{"formula": "Ge2Pb3S2Se3", "sg": "No. 160", "xc": "PET-OMat-S (machine-learned potential)", "elastic stiffness constant C11 [GPa]": 67.85, "elastic stiffness constant C12 [GPa]": 25.32, "elastic stiffness constant C13 [GPa]": 23.07, "elastic stiffness constant C33 [GPa]": 36.24, "elastic stiffness constant C44 [GPa]": -19.82}
{"formula": "B7N6As", "sg": "R3m", "xc": "DFT (PBEsol)", "remark": "doubtful: the cell is unstable against strain in DFT", "elastic stiffness constant C11 [GPa]": 699.2, "elastic stiffness constant C12 [GPa]": 131.8, "elastic stiffness constant C13 [GPa]": 4.87, "elastic stiffness constant C33 [GPa]": 132.9, "elastic stiffness constant C44 [GPa]": -80.00}
{"formula": "CoGaNi2", "sg": "No. 216", "xc": "SevenNet-l3i5 (machine-learned potential)", "remark": "doubtful: the cell is unstable against strain in DFT", "elastic stiffness constant C11 [GPa]": 174.4, "elastic stiffness constant C12 [GPa]": 181.3, "elastic stiffness constant C44 [GPa]": 113.4}
{"formula": "Cl6CuSn", "sg": "No. 148", "xc": "DFT (PBEsol)", "remark": "doubtful: the cell is unstable against strain in DFT", "elastic stiffness constant C11 [GPa]": 20.32, "elastic stiffness constant C12 [GPa]": 32.76, "elastic stiffness constant C13 [GPa]": 23.46, "elastic stiffness constant C33 [GPa]": 68.84, "elastic stiffness constant C44 [GPa]": -16.24}